| Compound | Case | Theory | Remark | Result |
|---|---|---|---|---|
| amorphous SiO2 of ordinary density, built by bond switching | one CH4 molecule, at one cell's lowest site, centred 3.25 Å from the nearest atom of the undisturbed glass, closest contact H to O 2.41 Å, at rest | r²SCAN+rVV10 | the glass is a bond-switching model | maximum guest harmonic frequency in the frozen-host approximation 3160 cm-1; ω_harm of the guest (2nd highest mode, fixed host) 3150 cm-1; 3rd highest harmonic vibrational wavenumber of the guest in the rigid glass 3130 cm-1; 4th highest harmonic frequency of the guest (host atoms fixed) 3020 cm-1; 5th highest harmonic frequency of the guest (host atoms fixed) 1550 cm-1; 6th highest harmonic frequency of the guest (host atoms fixed) 1540 cm-1 |
| HfO2 (amorphous) | one H2 molecule, guest stationary in the most stable position of one cell, its centre 1.44 Å from the nearest atom of the empty glass, nearest guest–host pair H–O at 1.88 Å | r²SCAN+rVV10 | a learned potential made the glass; bonds of the glass change; for the intact gas, which may also react with the glass | maximum guest harmonic frequency in the frozen-host approximation 4050 cm-1; ω_harm of the guest (2nd highest mode, fixed host) 1060 cm-1; 3rd highest harmonic vibrational wavenumber of the guest in the rigid glass 950 cm-1; 4th highest harmonic frequency of the guest (host atoms fixed) 640 cm-1; 5th highest harmonic frequency of the guest (host atoms fixed) 420 cm-1; 6th highest harmonic frequency of the guest (host atoms fixed) 310 cm-1 |
| amorphous SiO2 network averaging 1/6 OH group per Si atom (model stoichiometry Si36O75H6) | one H2O molecule, guest stationary in the most stable position of one cell, its centre 2.35 Å from the nearest atom of the empty glass, nearest guest–host pair O–H at 1.59 Å | r²SCAN+rVV10 | the glass is a bond-switching model | maximum guest harmonic frequency in the frozen-host approximation 3770 cm-1; ω_harm of the guest (2nd highest mode, fixed host) 3620 cm-1; 3rd highest harmonic vibrational wavenumber of the guest in the rigid glass 1610 cm-1; 4th highest harmonic frequency of the guest (host atoms fixed) 620 cm-1; 5th highest harmonic frequency of the guest (host atoms fixed) 500 cm-1; 6th highest harmonic frequency of the guest (host atoms fixed) 370 cm-1 |
| amorphous Al2SiO5 | one He atom, at one cell's lowest site, centred 2.96 Å from the nearest atom of the undisturbed glass, closest contact He to O 2.97 Å, at rest | r²SCAN+rVV10 | a learned potential made the glass | maximum guest harmonic frequency in the frozen-host approximation 120 cm-1; ω_harm of the guest (2nd highest mode, fixed host) 90 cm-1; 3rd highest harmonic vibrational wavenumber of the guest in the rigid glass 60 cm-1 |
| amorphous organosilicate dielectric (SiCOH) containing one -CH3 group per silicon atom (simulated as Si22C22O33H66) | one NH3 molecule, most favorable site in one cell, center to nearest glass atom 2.28 Å before insertion, shortest contact after insertion 2.31 Å for H–H, no thermal motion | r²SCAN+rVV10 | the glass is a bond-switching model | maximum guest harmonic frequency in the frozen-host approximation 3570 cm-1; ω_harm of the guest (2nd highest mode, fixed host) 3560 cm-1; 3rd highest harmonic vibrational wavenumber of the guest in the rigid glass 3440 cm-1; 4th highest harmonic frequency of the guest (host atoms fixed) 1640 cm-1; 5th highest harmonic frequency of the guest (host atoms fixed) 1630 cm-1; 6th highest harmonic frequency of the guest (host atoms fixed) 1030 cm-1 |
| AlN (amorphous) | one Kr atom, transition state at the bottleneck of one cell, ring of 5 Al and 5 N atoms, centered 1.48 Å from the nearest atom of the unperturbed glass, shortest Kr–Al distance 2.50 Å | r²SCAN+rVV10 | a learned potential made the glass; bonds of the glass change; a lower path may be missing | maximum guest harmonic frequency in the frozen-host approximation 240 cm-1; ω_harm of the guest (2nd highest mode, fixed host) 180 cm-1 |
| a-C:H (36 at.% H, C96H54) | one NO molecule, at the transition state in the bottleneck of one simulation cell, centered 1.7 Å from the nearest atom of the unperturbed glass, shortest contact N···H 1.81 Å | r²SCAN+rVV10 | the glass is a bond-switching model; the search can miss sites where the gas takes an electron or reacts | maximum guest harmonic frequency in the frozen-host approximation 1870 cm-1; ω_harm of the guest (2nd highest mode, fixed host) 320 cm-1; 3rd highest harmonic vibrational wavenumber of the guest in the rigid glass 240 cm-1; 4th highest harmonic frequency of the guest (host atoms fixed) 180 cm-1; 5th highest harmonic frequency of the guest (host atoms fixed) 120 cm-1 |
| ZrO2 (amorphous) | one Ar atom, transition state with closest guest–host pair Ar···O at 2.45 Å, in one cell's bottleneck, bounded by a ring of 5 Zr plus 5 O and centred 1.75 Å from the nearest atom of the glass without the guest | r²SCAN+rVV10 | a learned potential made the glass; bonds of the glass change; a lower path may be missing | maximum guest harmonic frequency in the frozen-host approximation 320 cm-1; ω_harm of the guest (2nd highest mode, fixed host) 310 cm-1 |